{"compound": "Si0.5Ge0.5(100)-(2×1), with one H on each dimer atom versus amorphous HfO2 with 6.7 OH per nm²", "system": "initial uptake of tetrakis(dimethylamido)hafnium with no inhibitor, precursor supplied at 10 Pa", "method": "transition-state theory on ωB97M-V//r2SCAN+rVV10 (no better than guessing on published processes)", "remark": "r2SCAN+rVV10 missed its lab check on sticking probabilities; first steps on ideal surfaces, not a film's selectivity; one patch of a glass that a learned potential made; this approach missed its lab check on selectivity; uptake on H-terminated SiGe may be too low", "log10 of the uptake rate on H-terminated SiGe over that on HfO2 (150 °C)": -4.4, "log10 of the uptake rate on H-terminated SiGe over that on HfO2 (250 °C)": -4.8, "log10 of the uptake rate on H-terminated SiGe over that on HfO2 (350 °C)": -5.0}